{"compound": "Ag3AuSe2", "space_group": "I4132", "system": "Hg_Au, site fraction 1/4", "method": "HSE", "remark": "doubtful: it includes the strain energy of another functional's geometry", "substitution energy [eV]": 0.96}
{"compound": "ferroelectric LiNbO3", "space_group": "R3c", "system": "As substituting for Nb, 1 in 8", "method": "HSE", "substitution energy [eV]": 6.18}
{"compound": "Ge2SSe", "space_group": "P3m1", "system": "Bi substituting for Se, 1 in 9", "method": "DFT-LDA", "remark": "doubtful: it includes the strain energy of another functional's geometry", "substitution energy [eV]": 1.21}
{"compound": "CsAu3S2", "space_group": "P-3m1", "system": "P substituting for S, 1 in 12", "method": "MACE-MPA-0 (machine-learned potential)", "substitution energy [eV]": 0.80}
{"compound": "Sc2Ni9Ga", "space_group": "P4/mmm", "system": "Fe substituting for Ni (site 3 of 4), 1 in 36", "method": "PET-OMat-S (machine-learned potential)", "substitution energy [eV]": 0.69}
{"compound": "Hf2SnSe6", "system": "Pb_Sn in a sheet, site fraction 1/4", "method": "GGA-PBEsol", "substitution energy [eV]": 0.91}
{"compound": "Hf2PbC", "space_group": "P63/mmc", "system": "P substituting for C, 1 in 8", "method": "SevenNet-l3i5 (machine-learned potential)", "substitution energy [eV]": -0.23}
{"compound": "In5Ga2P3Sb4", "space_group": "Cm", "system": "Si substituting for In (site 3 of 5), 1 in 15", "method": "r2SCAN+SOC", "remark": "doubtful: it includes the strain energy of another functional's geometry", "substitution energy [eV]": 1.03}
{"compound": "Ti3Ni", "space_group": "Pm-3n", "system": "Zn_Ni, site fraction 1/8", "method": "GGA-PBEsol", "substitution energy [eV]": 0.26}
{"compound": "In6P4AsSb", "space_group": "P3m1", "system": "Ge substituting for As, 1 in 4", "method": "SevenNet-0+D3(BJ) (machine-learned potential)", "substitution energy [eV]": 0.60}
{"compound": "BaV3O8", "space_group": "P21/m", "system": "F_O (site 3 of 6), site fraction 1/32", "method": "r²SCAN", "substitution energy [eV]": 0.37}
{"compound": "Si2CGe", "space_group": "Pmm2", "system": "B_Si (site 6 of 6), site fraction 1/24", "method": "r2SCAN-L", "remark": "doubtful: it includes the strain energy of another functional's geometry", "substitution energy [eV]": -0.75}
{"compound": "melilite-type strontium zinc silicate", "system": "In_Zn, site fraction 1/4", "method": "r²SCAN", "substitution energy [eV]": 2.42}
{"compound": "CrB-type scandium monosilicide", "space_group": "Cmcm", "system": "W_Sc, site fraction 1/14", "method": "GGA-PBEsol", "substitution energy [eV]": 1.86}
{"compound": "Ti4As3", "space_group": "I-43d", "system": "Ga_As, site fraction 1/12", "method": "DFT-LDA", "remark": "doubtful: it includes the strain energy of another functional's geometry", "substitution energy [eV]": 1.00}
{"compound": "NbRu2Al", "space_group": "Fm-3m", "system": "Bi substituting for Nb, 1 in 8", "method": "HSE", "substitution energy [eV]": 3.10}